We ran PET-OMat-S (machine-learned potential) on Ca6ZrSe2S6 [Fm-3m] and found that its enthalpy of formation is -1.99 eV atom⁻¹.
When In<sub>2</sub>Ga<sub>3</sub>Sb<sub>5</sub> [Imm2] is calculated with r2SCAN, the ρ is 5.563 g cm⁻³, the mean NN distance is 2.688 Å, the cell length a is 4.455 Å, the b is 22.33 Å, the lattice parameter c is 6.289 Å and the Sb-site bond length averaged over the 4 nearest neighbours is 2.731 Å.
We ran PBEsol on CsBaBr<sub>3</sub> [R-3c] (using the CsPbBr<sub>3</sub> cell parameters) and found that its calculated band-gap energy is 4.51 eV.
We ran PBEsol on TaRhAu<sub>2</sub> [P4/mmm] (remark: without LO-TO splitting) and found that its highest optical phonon frequency at Γ is 183 cm-1.
When MgSn [Pm-3m] (using the InSn cell parameters) is calculated with r2SCAN, the electronic DOS in a window of about ±0.2 eV centered on the Fermi energy is 0.490 states/eV per atom, the direction-averaged Drude plasma frequency is 9.606 eV and the direction-averaged ρλ is 7.743 10⁻¹⁶ Ω m².
When Cd3ZnSTe3 [R3m] (+1.5% biaxial strain in the (11-20) plane) is calculated with r2SCAN (remark: without LO-TO splitting), the highest optical phonon frequency at Γ is 261 cm-1.
When BaCaAu<sub>2</sub> [P4/mmm] is calculated with HSE12s+SOC, the electronic DOS in a window of about ±0.2 eV centered on the Fermi energy is 0.531 states/eV per atom.
When Y<sub>2</sub>TeS [P6<sub>3</sub>/mmc] is calculated with HSE06, the lowest ω<sub>opt</sub>(Γ) (< 0 if imaginary) is 77.08 cm-1.
We ran WC on YCo<sub>2</sub>SiSb [I4mm] and found that its net magnetic moment μ is 0.23 μB per atom.
When Ti<sub>3</sub>Mo<sub>2</sub>Zn [Cmmm] is calculated with HSE06, the calculated band-gap energy is 0.00 eV.
We ran r2SCAN on palmierite-type strontium orthovanadate (under biaxial strain of -3.6% in the (0001) plane, other dimensions fixed) and found that its strain energy is 22.92 meV atom⁻¹ and its average in-plane stress (tensile positive) is -7.926 GPa.
When Ti<sub>6</sub>N [P-31m] (+0.5% equibiaxial strain in (0001)) is calculated with r2SCAN, the electronic DOS in a window of about ±0.2 eV centered on the Fermi energy is 0.734 states/eV per atom, the strain energy is 0.736 meV atom⁻¹ and the average in-plane stress (tensile positive) is 1.453 GPa.
We ran rVV10 on LaH2I [R-3m] (+1.5% shear strain between [11-20] and [1-100]) (remark: without LO-TO splitting) and found that its highest optical phonon frequency at Γ is 1033 cm-1.
We ran rVV10 on CeNI [P4/nmm] and found that its C<sub>13</sub> is 18.70 GPa, its C<sub>33</sub> is 33.24 GPa, its C<sub>44</sub> is 14.01 GPa and its ν (Hill average) is 0.232.
We ran HISS on Pt<sub>3</sub>Ni<sub>2</sub>Au [P4/mmm] (at p = 7.5 GPa) (remark: doubtful) and found that its volume per atom is 14.0 Å^3/atom.
We ran r2SCAN on RaMgPH [P3m1] (+0.5% equibiaxial strain in (0001)) and found that its low-frequency dielectric constant is 14.3.
We ran PBEsol on Sr<sub>4</sub>S<sub>3</sub>Se [P4/mmm] (at p = 0.5 GPa) (remark: without LO-TO splitting) and found that its highest optical phonon frequency at Γ is 242 cm-1.
When SrGe<sub>4</sub>O<sub>9</sub> [C2] (using the CaGe<sub>4</sub>O<sub>9</sub> cell parameters) is calculated with PBEsol (remark: without LO-TO splitting), the highest optical phonon frequency at Γ is 890 cm-1.
We ran rVV10 on Tl<sub>3</sub>SCl [C2/m] and found that its bulk elastic modulus is 23 GPa.
When LiBaSH [P4/nmm] is calculated with MACE-MPA-0 (machine-learned potential), the volume per atom is 21.9 Å^3/atom.
We ran WC on SrAg2Se2 [P-3m1] and found that its electron band mass is 0.07 m_0.
We ran PET-MAD-S 1.6 (machine-learned potential) on BePbS<sub>2</sub> [Pmc2<sub>1</sub>] and found that its lowest ω<sub>opt</sub>(Γ) (< 0 if imaginary) is 41.76 cm-1.
We ran DSH on LiAgGeO<sub>3</sub> [P2<sub>1</sub>2<sub>1</sub>2<sub>1</sub>] and found that its calculated band-gap energy is 4.01 eV.
When MnHfCl<sub>6</sub> [R-3] is calculated with HSE06, the enthalpy of formation is -1.81 eV atom⁻¹.